DFT results

film of NbIr3(100) on LiI(100) by r²SCAN+rVV10 with HSE06 band edges (remark: this method failed a lab check: a barrier's change between two metals on one substrate) -> electron barrier 2.35 eV, hole barrier 2.61 eV
Gd3Si5 on an InAlAs2(001) substrate by r²SCAN with HSE06 band edges (remark: this method failed a lab check: a barrier's change between two contacts on one III–V crystal; this method failed a lab check: a barrier's change between two nitrides or other such compounds on Si or Ge; 4f levels left out) -> electron barrier 0.36 eV, hole barrier 1.00 eV
film of Nb2GaC(0001) on HfS2(0001) by r²SCAN+rVV10 with HSE06 band edges (remark: this method failed a lab check: a barrier's change between two metals on one substrate) -> electron barrier 0.26 eV, hole barrier 1.58 eV
Y3Si5 on a Si(110) substrate, with segregated N by r²SCAN with HSE06 band edges (remark: this method failed its lab check) -> electron barrier 0.40 eV, hole barrier 0.72 eV
Au(001) contact on GaAs(001) by HSE06 (remark: an idealized interface; the same calculation in r2SCAN failed its lab check on Si and Ge) -> electron barrier 0.84 eV, hole barrier 0.51 eV
Ag(111) on TiO2(110) (brookite structure) by r²SCAN+rVV10 with HSE06 band edges -> electron barrier 0.40 eV; vs experiment: Ag on TiO2: Schottky barrier for electrons 0.9 eV (film, approximate, after annealing in air at 250 C, I-V)
Mg2Au on SiGe(001) by r²SCAN with HSE06 band edges (remark: this method failed its lab check) -> electron barrier 0.61 eV, hole barrier 0.42 eV
ZrMo2 on Ge(001) by r²SCAN with HSE06 band edges (remark: this method failed its lab check) -> electron barrier 0.49 eV, hole barrier 0.16 eV
NbGa3 on AlGaN2(0001) by r²SCAN with HSE06 band edges (remark: this method failed its lab check) -> electron barrier 2.18 eV, hole barrier 2.00 eV
I4/mcm Fe2B(001) on P-3m1 MgI2(0001) by r²SCAN+rVV10 with HSE06 band edges (remark: this method failed a lab check: a barrier's change between two metals on one substrate) -> electron barrier 2.62 eV, hole barrier 1.52 eV
TaN on an O-terminated diamond(110) substrate by r²SCAN with HSE06 band edges (remark: this method failed its lab check) -> electron barrier 3.19 eV, hole barrier 2.10 eV
P6/mmm LaGa2(10-12) on I-42d AgAlSe2(101) by r²SCAN+rVV10 with HSE06 band edges (remark: this method failed a lab check: a barrier's change between two metals on one substrate) -> electron barrier 0.45 eV, hole barrier 1.86 eV